monoclinic C$_4$H$_6$Mn$_2$O$_6$ (P2$_1$/c) | r2SCAN+U+rVV10 and HSE06 | low-frequency dielectric constant 6
monoclinic potassium hexaiodotellurate (P2$_1$/c) | r2SCAN and r2SCAN+rVV10 | low-frequency dielectric constant 9